DFT results

According to DFT-r2SCAN, orthorhombic PdPtCdPb in Cmcm has a formation energy of -0.34 eV per atom.
At the DFT-r2SCAN level, K2Ba2(O2)3 in I213 shows a formation energy of -1.67 eV per atom.
According to r²SCAN+rVV10, tetragonal NaSr2NiCl3 in P4/mmm has a formation energy of -1.55 eV per atom.
According to DFT-r2SCAN, Co3Rh12Ga in Im-3m has a formation energy of -0.06 eV per atom.
At the r²SCAN+rVV10 level, cubic V3Ru8Al3Sn2 in Pm-3m shows a formation energy of -0.53 eV per atom.
At the DFT-r2SCAN level, hexagonal LuScSeS in P6_3mc (without spin polarization) shows a formation energy of -1.99 eV per atom.
According to r²SCAN+rVV10, Ba4SnAs4 in P42/nmc has a formation energy of -1.19 eV per atom.
According to DFT-HSE06, ZnGa2HfN4 in Pmn21 has a formation energy of -0.73 eV per atom.
At the DFT-r2SCAN level, PdZr2AsTe2 in R-3m shows a formation energy of -0.94 eV per atom.
At the r²SCAN+U level, SrSmMnO4 in I4mm shows a formation energy of -3.01 eV per atom.
According to DFT-r2SCAN, cubic ThCu4In in F-43m has a formation energy of -0.14 eV per atom.
According to vdW-DF3-opt2, tetragonal Pb5Sn5Se9S in P4/m has a formation energy of -0.50 eV per atom.